Simulation summary

Calculations on P-substituted 2H-WS2 (P63/mmc, 1.56% of S replaced, N_P = 5.7×10²⁰ cm⁻³) (bulk layered crystal, periodic array of neutral dopants, at the undoped r2SCAN+rVV10 lattice, no spin-orbit coupling) with HSE06 on r²SCAN+rVV10 geometries (remark: not checked against measurements) yield a root-mean-square matrix element for hole scattering by dopants, multiplied by the cell volume, at wavevector transfer 0.57 Å⁻¹ and 0.52 eV from the band edge of 130 eV Å³.
With HSE06 on r²SCAN geometries, we obtain for Mo-doped ZnO (P63mc, 2.78% of Zn sites substituted, 1.2×10²¹ cm⁻³) (periodic array of neutral dopants, at the undoped r2SCAN lattice, site symmetry 3m, no spin-orbit coupling) (remark: not checked against measurements) a mean energy of the majority-spin Mo d level in the conduction band (above the valence band edge) of 4.59 eV, a bottom of the majority-spin Mo d level in the conduction band (above the valence band edge) of 4.45 eV, a top of the majority-spin Mo d level in the conduction band (above the valence band edge) of 4.80 eV, a filling of the majority-spin Mo d level in the conduction band of 0.0 % and a share on Mo of the majority-spin Mo d level in the conduction band of 61 %.
With ωB97M-V//ωB97X-D3(BJ), we obtain for gaseous PtF4 (name: platinum tetrafluoride) (remark: the singlet is spin-contaminated, so the true gap is probably about twice this) a ΔE(triplet → singlet) excluding zero-point energy of 0.27 eV.
With PBE0-D3(BJ)//ωB97X-D3(BJ), we obtain for gaseous Mo(EtCp) (name: (ethylcyclopentadienyl)molybdenum) an electronic energy of the S = 1/2 state with respect to the S = 5/2 state of 0.33 eV and an E_elec(S = 3/2) − E_elec(S = 5/2) of 0.22 eV.
With HSE06-D3(BJ)//r²SCAN+rVV10, we obtain for the reaction O-H* + Hf(NMe2)4 → O-Hf(NMe2)3* + HNMe2 (Hf(NMe2)4 = tetrakis(dimethylamido)hafnium) at a full inhibitor layer of acetic acid (bound by AcOH + OH* → C2H3O2* + H2O; 3.4 per nm²), less one molecule per cell, on amorphous WO3 surface bearing 4.1 OH groups per square nanometer, a model of the native oxide on W metal (1.46 nm² cell) (remark: not checked against measurements; its electronic state is in doubt; may be too low, as electrons probably enter the slab's coarsely sampled conduction band; one patch of a glass that a learned potential made) a ΔE_r for forming the adsorbed products from the non-interacting reactants of -1.48 eV and a ΔE_rxn (separated reactants → separated products) of -1.30 eV.
Calculations on an In atom (neighbours O at 2.09, 2.11, 2.15, 2.15 and 2.31 Å; nearest metal In at 3.09 Å; 2.41 Å from the defect) at an O vacancy (charge +1; the missing O was bonded to 3 In; nearest metals In at 2.3 Å, In at 2.4 Å, In at 2.8 Å, In at 3.0 Å and In at 3.2 Å) in amorphous In-Zn-O with In:Zn = 5:1 with HSE06 on r²SCAN geometries (remark: a learned potential made the glass; it may ionize in a larger cell; this form is never the stable one in HSE06) yield a N_s↑ − N_s↓ in the atom's PAW sphere of 0.009 electrons, an α minus β p-electron population in the atom's PAW sphere of 0.006 electrons and a l = 2 spin population in the atom's PAW augmentation sphere of 0.004 electrons.
Calculations on the first intermediate in the aqueous cleavage of the Si-O bond of Si(OH)3-OSn(OH)3 (a cluster model of a silicate of Sn) by acid hydrolysis with H3O⁺ (3 further explicit waters, etchant at 1 mol/L, associative path; at this point: adduct) with ωB97M-V/SMD//B3LYP-D4 yield a WBI(Si–O_leaving) of 0.52, an IAO charge on the central Si atom of 1.90 e and a net atomic charge of the leaving O from IAO population analysis of -0.83 e.
Calculations on bis(cyclopentadienyl)dimethylhafnium adsorbed on OH-covered wurtzite CoO(0001) (5.7 bridging OH/nm²) as a model for the native oxide on Co (1.40 nm² cell) with r²SCAN+rVV10 yield a closest approach of the molecule's H to any surface Co atom of 2.51 Å and a net charge of the adsorbed molecule by Bader charge analysis of 0.00 e.